Simulation summary

HSE gives an O vacancy near the polar 4H-SiC/SiO₂ interfaces (model 3) (1.9 Å into the amorphous SiO2 from interface 1, the Si face, (0001), of 4H-SiC against SiO2, total charge 0, reaction: Si-Si + H2 → Si-H + H-Si) (remark: one path at one site in one model; the reactants have a lower arrangement; not checked against measurements) an energy of the initial state relative to the neutral site alone and H2 in the gas of 0.13 eV.